Computed values

1. AsPd₂Te, (11-20) thin film, ca. 8 Å thick, outermost tellurium exchanged for sulfur: optB88-vdW WF 5.21 eV